Computed values

## tetragonal ordered Ba0.25Sr0.25Ca0.5TiO3 in I4/mmm, No. 139, under biaxial strain of +3% in the (001) plane, other dimensions fixed
CHGNet 0.3.0 (machine-learned potential) results
energy relative to the unstrained cell: 24.18 meV/atom
mean in-plane stress, positive in tension: 9.680 GPa

## monoclinic GeSi2 in Cm, No. 8, +2% [100] uniaxial strain, lateral dimensions fixed
PET-MAD-S 1.6 (machine-learned potential) results
energy relative to the unstrained cell: 4.103 meV/atom
uniaxial stress, positive in tension: 3.120 GPa

## hexagonal Li3P in P63/mmc, -0.5% biaxial strain in the (11-20) plane
DFT-PBEsol results
energy relative to the unstrained cell: 0.247 meV/atom
mean in-plane stress, positive in tension: -0.530 GPa

## B2 CoFe in Pm-3m, -1% uniaxial strain along [110]
CHGNet 0.3.0 (machine-learned potential) results
energy relative to the unstrained cell: -1.238 meV/atom
uniaxial stress, positive in tension: 2.430 GPa

## tetragonal PbSeSnTe in P4/mmm, No. 123, applied [110]–[001] shear of +2.4%
PET-MAD-S 1.6 (machine-learned potential) results
energy relative to the unstrained cell: 0.578 meV/atom
shear stress: 0.260 GPa

## monoclinic In6Sn in C2/m, No. 12, under biaxial strain of +1.5% in the (001) plane, other dimensions fixed
MACE-MPA-0 (machine-learned potential) results
remark: doubtful: it relaxed to a cell whose proportions differ from the given one's by over 8%
energy relative to the unstrained cell: 2.382 meV/atom
mean in-plane stress, positive in tension: 0.906 GPa

## Zn2SnGeO6 in R3, +1.5% biaxial strain in the (0001) plane
SevenNet-l3i5 (machine-learned potential) results
energy relative to the unstrained cell: 5.460 meV/atom
mean in-plane stress, positive in tension: 5.294 GPa

## hexagonal CFKO3Sr in P-6m2, No. 187, under biaxial strain of +2% in the (11-20) plane
PET-MAD-S 1.6 (machine-learned potential) results
energy relative to the unstrained cell: 3.864 meV/atom
mean in-plane stress, positive in tension: 1.854 GPa

## Mo2S3Se in P3m1, -3% uniaxial strain along [1-100]
HSEsol results
remark: doubtful: it includes the strain energy of another functional's geometry
energy relative to the unstrained cell: 5.882 meV/atom

## CoPt3Si8 in Cmmm, +1.5% uniaxial strain along [001]
DFT-PBE results
remark: doubtful
energy relative to the unstrained cell: 1.297 meV/atom

## Li3LaBi2 in P-3m1, -2% biaxial strain in the (0001) plane
PET-OMat-S (machine-learned potential) results
energy relative to the unstrained cell: 5.219 meV/atom
mean in-plane stress, positive in tension: -1.686 GPa

## trigonal ordered Mg0.5Zn0.5O in P3m1, No. 156, under biaxial strain of +3% in the (0001) plane
rigid-ion Morse (force field) results
remark: doubtful: it relaxed to a cell whose proportions differ from the given one's by over 8%
energy relative to the unstrained cell: -4.716 meV/atom
mean in-plane stress, positive in tension: -11.09 GPa

## trigonal Ge2PbSi in P3m1, No. 156, -1.5% [11-20] uniaxial strain
SevenNet-l3i5 (machine-learned potential) results
energy relative to the unstrained cell: 1.007 meV/atom
uniaxial stress, positive in tension: -0.769 GPa

## monoclinic ordered Mg0.125Zn0.875O in C2/m, No. 12, under biaxial strain of +1% in the (001) plane, other dimensions fixed
PET-OMAD-S (machine-learned potential) results
energy relative to the unstrained cell: 2.203 meV/atom
mean in-plane stress, positive in tension: 3.545 GPa

## tetragonal ordered Mg0.625Cd0.375S in P-4, No. 81, +1% [100] uniaxial strain, lateral dimensions fixed
DFT-PBEsol results
energy relative to the unstrained cell: 0.406 meV/atom
uniaxial stress, positive in tension: 0.720 GPa

## orthorhombic NbO4Ru in Cmmm, No. 65, under biaxial strain of +2.4% in the (100) plane
PET-OMat-S (machine-learned potential) results
energy relative to the unstrained cell: 20.38 meV/atom
mean in-plane stress, positive in tension: 11.29 GPa

## Cd4S3Se in Amm2, -1.5% uniaxial strain along [010]
Stillinger-Weber (force field) results
energy relative to the unstrained cell: 1.866 meV/atom
uniaxial stress, positive in tension: -1.541 GPa

## monoclinic ordered In0.5Al1.5O3 in Cm, No. 8, under biaxial strain of -2.25% in the (100) plane, other dimensions fixed
PET-OMat-S (machine-learned potential) results
energy relative to the unstrained cell: 14.69 meV/atom
mean in-plane stress, positive in tension: -10.14 GPa

## GaAlAsP in Cm, +3% uniaxial strain along [100]
GFN1-xTB (tight binding) results
energy relative to the unstrained cell: 5.448 meV/atom
uniaxial stress, positive in tension: 2.586 GPa

## orthorhombic Pt2Si3V in Pmc2_1, No. 26, under biaxial strain of +2% in the (001) plane
MACE-MPA-0 (machine-learned potential) results
energy relative to the unstrained cell: 10.38 meV/atom
mean in-plane stress, positive in tension: 5.513 GPa

## rhombohedral AlB5N6 in R32, No. 155, +0.8% [11-20] uniaxial strain
MACE-MPA-0+D3(BJ) (machine-learned potential) results
energy relative to the unstrained cell: 0.997 meV/atom
uniaxial stress, positive in tension: 4.289 GPa

## monoclinic ordered ZnGe0.5Si0.5N2 in P2_1, No. 4, -3% [100] uniaxial strain
MACE-MPA-0 (machine-learned potential) results
energy relative to the unstrained cell: 8.222 meV/atom
uniaxial stress, positive in tension: -7.727 GPa

## GaB3N2P2 in Imm2, +1.6% biaxial strain in the (010) plane, other dimensions held
MACE-MPA-0+D3(BJ) (machine-learned potential) results
remark: doubtful: it relaxed to a cell whose proportions differ from the given one's by over 8%
energy relative to the unstrained cell: 10.02 meV/atom
mean in-plane stress, positive in tension: 7.716 GPa

## GaSb, +3% [001] uniaxial strain, lateral dimensions fixed
MACE-MPA-0 (machine-learned potential) results
energy relative to the unstrained cell: 5.718 meV/atom
uniaxial stress, positive in tension: 2.036 GPa